Simulation summary

appearance of H⁺ from gaseous CuHCl under electron impact (co-products: CuCl + 2 e⁻) by r2SCAN-D4//ωB97X-D3(BJ) (remark: not checked against measurements) -> thermochemical threshold Eth(0 K) 15.31 eV
gaseous Ba(guan)2, guan: N,N'-diisopropyl-2-dimethylamidoguanidinato by PBE0-D3(BJ) -> minimum Ba-N distance from the central atom to a ligand 2.608 angstrom, r_max(Ba–N), central atom to ligand 2.665 angstrom, intrinsic atomic orbital partial charge on the central barium 1.82 e, q_Bader(Ba), central atom 1.57 e
pristine Rh(111), surface Rh atom (bonded to 9 Rh, and to C and Co of the adsorbate; 0.2 Å above the adsorbate-free surface's top heavy atom; one of 2 alike) beside reacted Co(CO)3(NO) (split into C2CoNO3 (on Rh) and CO (on Rh)), adsorbed at a surface density of 1.01 × 10¹⁴ per cm² by PBEsol ΔSCF on r2SCAN+rVV10 geometries (remark: its lab check passed, but had no case like this; other products may be lower) -> EB(Rh 3d5/2) (EF = 0, calibrated to one experimental line) 307.32 eV, Rh 3d5/2 core-level shift with respect to the substrate line 0.11 eV
decomposition of surface-bound BH3 to surface-bound BH2 and H on Mo(110) with 8.0 coadsorbed O atoms per nm², simulation cell of 1.12 nm² in the surface plane by RPBE//rev-vdW-DF2 (remark: the layer rearranges into a higher form than its reference, and a lower one may exist) -> barrier height from the adsorbed reactant to the transition state 0.22 eV
freestanding (001)-oriented ZrO2 thin film 3 cation layers thick, cut from the ferroelectric orthorhombic Pca2_1 phase, 2 adsorbed H2O per face in a 27 Å² cell, negative face given 1 H⁺ taken from the positive face, polar direction c by LDA on r2SCAN+rVV10 geometries (remark: not checked against measurements) -> specific surface energy (mean of both faces, relative to the crystal and free H2O at 0 K) -0.60 J/m², energy with respect to the bulk monoclinic (P21/c) phase and isolated H2O at 0 K -293.0 meV per cation, ΔE_bulk of the parent phase relative to the m-phase (P21/c) 40.1 meV per cation
reaction Ir(MeCp)(cod)(g) + 5 HCHO(g) → Ir(s) + 19/6 cyclo[C(CH2)CHCHCHCH](g) + 5 H2O(g), cod: 1,5-cyclooctadiene by r2SCAN+rVV10//rev-vdW-DF2 (remark: this method missed its lab check, putting depositions too far uphill) -> E_elec(products) − E_elec(reactants) -1.66 eV, Gibbs free energy of reaction at 200 °C and 1 bar partial pressure of each gas -3.35 eV, Gibbs free energy of reaction at 300 °C and 1 bar partial pressure of each gas -3.71 eV, Gibbs free energy of reaction at 400 °C and 1 bar partial pressure of each gas -4.07 eV
amorphous gallium-zinc oxide (1:5 Ga:Zn), Zn atom (neighbours O at 1.95, 1.95 and 1.98 Å; nearest metal Zn at 2.65 Å; 1.37 Å from the defect) with the most spin in its sphere at an O vacancy (charge +1; the missing O was bonded to 1 Ga and 3 Zn; nearest metals Zn at 1.4 Å, Zn at 2.1 Å, Zn at 2.2 Å, Ga at 2.3 Å and Zn at 3.4 Å) by HSE06 on r2SCAN geometries (remark: not checked against measurements; a learned potential made the glass; the isotropic part lacks core polarization; this form is never the stable one in HSE06) -> contact hyperfine coupling to the Zn-67 nucleus 320 MHz, principal value of A(⁶⁷Zn) with the smallest magnitude 306 MHz, intermediate-magnitude principal value of the ⁶⁷Zn hyperfine tensor 309 MHz, principal ⁶⁷Zn HFCC (largest in magnitude) 345 MHz
c-In2O3, lithium replacing indium, charge -2, on the In site with 6 O at 2.13 to 2.23 Å, atom: O with 1 Li at 2.06 Å and 3 In at 2.13 to 2.17 Å, 2.1 Å from the defect by r2SCAN ΔSCF (remark: such values missed their lab check) -> change in oxygen 1s binding energy from its perfect-crystal value -1.29 eV, initial-state O 1s binding-energy shift with respect to the pristine crystal -1.33 eV, ΔEB(O 1s) due to final-state effects (vs. the pristine host) 0.04 eV